compound & space group & theory & density ρ [g/cm3] & average nearest-neighbor distance [Å] & lattice parameter a [Å] & cell parameter along the c axis [Å] & mean radius of the first coordination shell around the bismuth site [Å] \\
\hline
Au4Ga3Bi3 & No. 156 & DFT (r2SCAN) & 11.48 & 2.733 & 4.454 & 13.68 & 3.148 \\